Simulation summary

Crystal & Symmetry & Theory & E_form [eV/atom] \\
\hline
BaNiAs & Pnma & r2SCAN meta-GGA & -0.9 \\